Calculated properties

Within HSE06, LiCu$_2$Cd$_4$Ga$_3$S$_{10}$ (C2, no. 5) is found to have a computed minimum direct energy gap of 2.14 eV and a computed band-gap energy (incl. SOC) of 2.13 eV.
Within HSE06, Ba$_4$Al$_6$O$_{13}$ (I-43m, no. 217) is found to have a computed minimum direct energy gap of 4.64 eV, a theoretical density of 3.79 g/cc and an energy above the convex hull of competing phases of 14 meV/atom.
Within r2SCAN+U, Rb3Li2GaMo4O16 (I-42d) is found to have a computed minimum direct energy gap of 4.57 eV.
Y2O2Te (P-3m1) was studied in HSE06, where its computed minimum direct energy gap equals 1.62 eV.
Within HSE06, YSn2O3Cl (P4/nmm) is found to have a computed minimum direct energy gap of 2.57 eV.
Within r2SCAN, Cs$_2$CaCl$_4$ (P2$_1$/c, no. 14) (no spin) is found to have a computed minimum direct energy gap of 5.46 eV.
CuAl$_2$SCl$_5$ (Pmna, no. 53) was studied in HSE06, where its computed minimum direct energy gap equals 4.54 eV.
Within HSE06, Na$_3$LiF$_4$ (Pm-3m, no. 221) is found to have a computed minimum direct energy gap of 8.99 eV.